{"formula": "H2Se on clean α-Al2O3(0001)", "case": "undissociated, 0.73 molecules/nm²", "xc": "r2SCAN+rVV10", "remark": "at best metastable, as a reacted form is lower in r2SCAN+rVV10", "shortest Se_ads–Al_surf bond distance [Å]": 2.56, "largest-magnitude change in Se-H bond length on adsorption (signed) [Å]": 0.040}